Computed values

Q: What does r²SCAN+rVV10 give for Li2C2O2N8·4H2O (P-1)?
A: The average Bader charge of Li is 0.91 e, the average Bader charge of C is 1.05 e, the average Bader charge of O is -1.08 e, the average Bader charge of N is -0.30 e and the average Bader charge of H is 0.62 e.

Task: estimate the r²SCAN+rVV10 result for Rb6OSe2 (P-3m1).
Answer: E_form -1.23 eV per atom

Task: estimate the DFT-r2SCAN result for Ni3IrB2 (C2/m).
Answer: DOS(EF) 0.40 per eV per atom

Q: What does r²SCAN+rVV10 give for Y4PtTe2S (P2/m) (remark: metallic, and in good metals electrons carry most of the heat)?
A: The bulk modulus divided by modulus of rigidity is 1.86, the longitudinal wave velocity is 4.24 km/s, the transverse sound velocity is 2.37 km/s, the average speed of sound is 2.64 km/s, the Debye temp. is 265 K and the minimum lattice thermal conductivity κ_min is 0.57 W/(m·K).

Q: What does DFT-r2SCAN give for Fr2Li2SiO4 (P-1)?
A: The average QTAIM atomic volume of Fr is 35.9 Å3, the average QTAIM atomic volume of Li is 3.1 Å3, the average QTAIM atomic volume of Si is 2.9 Å3 and the average QTAIM atomic volume of O is 17.8 Å3.

Q: What does DFT-r2SCAN give for Na2SrLaF8 (I-4m2)?
A: The fluorine site moment is 0.13 μ_B.

Task: estimate the r²SCAN+rVV10 result for C12H14O2S (P21).
Answer: electric field gradient (EFG) Vzz at sulfur nuclei -18.5 ×10²¹ V/m², asymmetry parameter of the electric field gradient at S 0.28, abs(CQ) for S 31.1 MHz and S NQR frequency ν_NQR (highest line) 15.7 MHz

Q: What does DFT-r2SCAN give for the 99Ru Mössbauer spectrum of NbRu6In5 (Cmmm)?
A: The site-averaged isomer shift δIS (rel. to Ru metal) is -0.65 mm/s.

Task: estimate the DFT-r2SCAN result for Ni3PtN (Pm-3m).
Answer: second-order elastic constant C11 385 GPa, second-order elastic constant C12 165 GPa and second-order elastic constant C44 66.5 GPa

Q: What does r²SCAN+rVV10 give for GdTeI (Pmmn)?
A: The net magnetic moment μ is 0.00 μ_B/atom.

Q: What does DFT-r2SCAN give for Sc4OsCu2Ga (R-3m)?
A: The Re(ε) at 633 nm is 5.9 and the absorptive part ε2 of the complex permittivity for 633 nm light is 11.

Q: What does DFT-r2SCAN give for Zr2NbGe (P4/mmm)?
A: The closest Zr–Ge contact distance is 2.91 Å and the closest Zr–Nb contact distance is 2.98 Å.